DFT results

harmonic transition-state theory on optB88-vdW//rev-vdW-DF2 gives the conversion of adsorbed RuHF4 and adsorbed hydrogen into adsorbed RuF4 and adsorbed H2 on Ru(0001) (remark: the same calculation in rev-vdW-DF2 missed its lab check on barriers; a much lower path may exist; DFT didn't follow the whole path) a log₁₀(k_1/s⁻¹), forward step, per site with θ = 1 for each adsorbed reactant, T = 200 °C of -0.3, a log₁₀(k_1/s⁻¹), forward step, per site with θ = 1 for each adsorbed reactant, T = 300 °C of 2.1, a log₁₀(k_1/s⁻¹), forward step, per site with θ = 1 for each adsorbed reactant, T = 400 °C of 3.7 and a log10 k_b (s⁻¹ per site, unit coverages) at 300 °C of 3.1.
harmonic transition-state theory on RPBE//rev-vdW-DF2 gives the reaction Al(CH3)3* → Al(CH3)2* + CH3* on Mo(110) precovered with 5.3 Br per nm² (1.12 nm² cell) (remark: the layer rearranges into a higher form than its reference, and a lower one may exist; an adsorbed state may be short-lived; may be too fast, as any rise to the separated fragments isn't counted; the reactant is unbound in this method, so this means little) a log10(k_f/s⁻¹) at 200 °C of 10.4, a log10(k_f/s⁻¹) at 300 °C of 10.8 and a log10(k_f/s⁻¹) at 400 °C of 11.0.